r2SCAN+rVV10 predicts that AlI₂Ti₅ [I4/mmm, tetragonal] (remark: doubtful: the average over energy may be far from the value at the Fermi level itself, and can even change the other way) has a density of states within about 0.2 eV of the Fermi level of 0.925 states/eV per atom.

PET-MAD-S 1.6 (machine-learned potential) gives CNTaW [Pmm2, orthorhombic] a formation energy of -0.59 eV/atom.

MACE-MPA-0 (machine-learned potential) predicts that Cd₃Hf₄O₁₂Sn [Im3̄, cubic] has a formation energy of -2.68 eV/atom.

PBE+D3(BJ) predicts that MgO₂Zn [Cm, monoclinic] (remark: doubtful: it includes the strain energy of another functional's geometry) has an energy relative to the Cm order with 56% unlike pairs of 0.700 meV/atom.

PBE+D3 predicts that Cd₄HgS₅ [P6₃mc, hexagonal] (remark: doubtful: it includes the strain energy of another functional's geometry) has a formation energy of -0.60 eV/atom.

SevenNet-l3i5 (machine-learned potential) predicts that ScB3N4 [Imm2] (remark: doubtful: it includes the strain energy of another functional's geometry) has a formation energy of -0.57 eV/atom.

r2SCAN+rVV10 gives AuO₂ [Fd3̄m, cubic] (remark: doubtful) a density of states within about 0.4 eV of the Fermi level of 0.896 states/eV per atom.

DFT (PBEsol) gives MgLu2TiO6 [P4/mmm] (remark: without LO-TO splitting) a highest zone-center phonon frequency of 850 cm-1.

TASK gives GeN₄SiSn [I2₁2₁2₁, orthorhombic] (remark: doubtful) a hole mass (harmonic mean over directions) of 2.132 m_e.

DFT (PBEsol) predicts that Ag₂BaGa [R3̄m, rhombohedral] has a density of states within about 0.2 eV of the Fermi level of 0.549 states/eV per atom.

r2SCAN meta-GGA gives CdO₁₀Sn₄Zn [Amm2, orthorhombic] (on the lattice of MgZnSn4O10) a mean distance to the nearest neighbour of 2.007 Å and a mean distance from the Cd site to its 6 nearest neighbours of 2.254 Å.

r2SCAN meta-GGA gives CoPtNi2Si4 [Pm] (+1% biaxial strain in the (001) plane) a longest distance from Si to its first shell of neighbours of 2.629 Å and a strain normal to the (001) plane of -0.894 %.

DFT (PBE) gives Ga4AlAsSb4 [Cm] a density of 5.009 g/cm³, a mean distance to the nearest neighbour of 2.616 Å, a lattice constant a of 14.36 Å, a lattice constant b of 4.338 Å, a lattice constant c of 10.62 Å and a β of the conventional cell of 119.5 °.

GFN1-xTB (tight binding) predicts that Mo2S3Se [P3m1] (+3.6% uniaxial strain along [11-20]) (remark: doubtful: it relaxed to a cell whose proportions differ from the given one's by over 8%) has a volume of 18.9 Å³/atom.

PET-MAD-S 1.6+D3(BJ) (machine-learned potential) gives Ga₂In₂SSe₃ [P3m1, trigonal] (+0.5% uniaxial strain along [1-100]) a volume of 26.0 Å³/atom.

RPBE gives AgAlAu₅Sn [R3m, rhombohedral] a density of states within about 0.2 eV of the Fermi level of 0.301 states/eV per atom.